Simulation summary

the aqueous species MoO2(C6H6O7)(OH)⁻ (distorted octahedral, singlet, ligand bound by 1 alcohol O and 2 carboxyl O, protonated at carboxyl O ×2; ligand, in any protonation state: citrate) was studied in B3LYP-D4/C-PCM with no outer waters, where its highest normal-mode frequency (harmonic) equals 3771 cm⁻¹. Within B3LYP-D4/C-PCM with no outer waters, the aqueous species Sb(C2H4NO2)(OH)3⁻ (seesaw, singlet, ligand bound by 1 amine N; ligand, in any protonation state: glycinate) is found to have a highest normal-mode frequency (harmonic) of 3782 cm⁻¹.